First-principles data

Formula & Case & Functional & Zero-point correction to the activation barrier (from the adsorbed state) [eV] & Zero-point correction to the transition-state energy (relative to the separated reactants) [eV] & Zero-point correction to the adsorption energy before reaction [eV] & Zero-point correction to the reaction energy (from the separated reactants to the separated products) [eV] \\
\hline
α-cristobalite SiO₂(101) with a single-silanol density of 4.9 nm⁻² & reaction O-GeMe3* + H → O-GeMe2* + CH4 (ligand's removal by a hydrogen atom; following O-H* + GeMe4 → O-GeMe3* + CH4; the grafted Ge is bonded to one O of the surface), calculated in a cell of 1.63 square nanometers & r2SCAN+rVV10 & 0.05 & 0.09 & 0.04 & 0.20 \\